Computed values

Within r²SCAN on HSE06 geometries, the antimony–vacancy complex (Sb_Ge–v_Ge) in diamond-cubic germanium (at the measured lattice, charge -1, spin 1, about C3v symmetry, nucleus: Ge with 3 Ge at 2.48 to 2.50 Å, with the most spin, mean of 3 alike) (remark: the ground state is unsure; probably depends on the cell's size; the isotropic part lacks core polarization) is found to have a ⁷³Ge isotropic HF parameter a of -74.6 MHz and a b(⁷³Ge) (hyperfine tensor with A∥ = a + 2b) of -4.51 MHz.